DFT results

GaInO3 [R3c, no. 161], temperature: 300, carriers: electrons, doping: 19 by r²SCAN -> mobility of electrons at 300 K by AMSET along the second-best axis 324 cm²/(V s), share of polar phonons in the pure crystal's scattering of electrons at 300 K 80 %, rate at which polar phonons scatter electrons in the pure crystal at 300 K 20.4 per ps, mobility with 10¹⁹ electrons per cm³ at 300 K by AMSET 232 cm²/(V s), conductivity with 10¹⁹ electrons per cm³ at 300 K by AMSET 371 S/cm, peak power factor with electrons at 300 K by AMSET along the best axis 3.6 μW/(cm K²)
Ba2SiSb4 [I-42d, no. 122], temperature: 300, carriers: electrons, doping: 19 by r²SCAN -> mobility of electrons at 300 K by AMSET along the second-best axis 41 cm²/(V s), share of polar phonons in the pure crystal's scattering of electrons at 300 K 97 %, rate at which polar phonons scatter electrons in the pure crystal at 300 K 77.9 per ps, mobility with 10¹⁹ electrons per cm³ at 300 K by AMSET 32 cm²/(V s), conductivity with 10¹⁹ electrons per cm³ at 300 K by AMSET 51 S/cm, peak power factor with electrons at 300 K by AMSET along the best axis 12.5 μW/(cm K²)
InGa3O6 [Cm], temperature: 300, carriers: electrons, doping: 19 by r²SCAN -> mobility of electrons at 300 K by AMSET along the second-best axis 187 cm²/(V s), share of polar phonons in the pure crystal's scattering of electrons at 300 K 92 %, rate at which polar phonons scatter electrons in the pure crystal at 300 K 34.3 per ps, mobility with 10¹⁹ electrons per cm³ at 300 K by AMSET 152 cm²/(V s), conductivity with 10¹⁹ electrons per cm³ at 300 K by AMSET 243 S/cm, peak power factor with electrons at 300 K by AMSET along the best axis 3.3 μW/(cm K²)